## tetragonal Ga3Pt12Fe (P4/mmm)
DFT-r2SCAN results
nearest neighbours (Fe–Pt): 2.74 Å
nearest neighbours (Pt–Pt): 2.74 Å
nearest neighbours (Pt–Ga): 2.75 Å

## orthorhombic IrLa2 (Pnma)
DFT-r2SCAN results
nearest neighbours (La–Ir): 2.88 Å

## Sr2Rh4Bi3Sb (P-4m2)
DFT-r2SCAN results
nearest neighbours (Rh–Bi): 2.68 Å
nearest neighbours (Rh–Sb): 2.68 Å
nearest neighbours (Sr–Rh): 3.56 Å

## TlInBr4 (P2/c)
r2SCAN+rVV10 results
nearest neighbours (In–Br): 2.52 Å
nearest neighbours (Tl–Br): 3.30 Å

## orthorhombic RuCeGeH2 (Cmcm)
DFT-r2SCAN results
nearest neighbours (Ru–H): 1.72 Å
nearest neighbours (Ce–H): 2.37 Å
nearest neighbours (Ru–Ge): 2.63 Å

## Au4InSb (P2/c)
DFT-r2SCAN results
nearest neighbours (Au–Au): 2.79 Å
nearest neighbours (Au–In): 2.79 Å
nearest neighbours (Au–Sb): 2.83 Å

## triclinic C15H12N4 (P-1)
r2SCAN+rVV10 results
nearest neighbours (C–H): 1.09 Å
nearest neighbours (C–N): 1.16 Å
nearest neighbours (C–C): 1.39 Å

## tetragonal Tc3Ba4O10 (I4/mmm)
DFT-r2SCAN results
nearest neighbours (Tc–O): 2.01 Å
nearest neighbours (Ba–O): 2.71 Å

## LaYAuZn (P4mm)
DFT-r2SCAN results
nearest neighbours (Y–Au): 3.04 Å
nearest neighbours (Y–Zn): 3.07 Å
nearest neighbours (La–Zn): 3.28 Å

## K2ScTiAs2O (Immm)
DFT-r2SCAN results
nearest neighbours (Ti–O): 2.09 Å
nearest neighbours (Sc–O): 2.17 Å
nearest neighbours (Sc–As): 2.75 Å
nearest neighbours (K–O): 3.05 Å

## K4NaCe3S8 (R-3m)
r2SCAN+rVV10 results
nearest neighbours (Ce–S): 2.76 Å
nearest neighbours (Na–S): 2.91 Å
nearest neighbours (K–S): 3.12 Å

## Sc3Ni2Zn (P4/mmm)
DFT-r2SCAN results
nearest neighbours (Sc–Ni): 2.72 Å
nearest neighbours (Sc–Zn): 2.87 Å

## monoclinic PbRbAsO4 (P2_1/m)
DFT-r2SCAN results
nearest neighbours (As–O): 1.68 Å
nearest neighbours (Pb–O): 2.31 Å
nearest neighbours (Rb–O): 2.84 Å

## Rb2SrSnBr6 (P21/c)
r2SCAN+rVV10 results
nearest neighbours (Sn–Br): 2.95 Å
nearest neighbours (Sr–Br): 3.00 Å
nearest neighbours (Rb–Br): 3.39 Å

## lovozerite-type ZrNa8Si6O18
DFT-r2SCAN results
nearest neighbours (Si–O): 1.58 Å
nearest neighbours (Zr–O): 2.09 Å
nearest neighbours (Na–O): 2.25 Å

## monoclinic Au6PtSc2 (C2/m)
DFT-r2SCAN results
nearest neighbours (Sc–Pt): 2.77 Å
nearest neighbours (Au–Au): 2.78 Å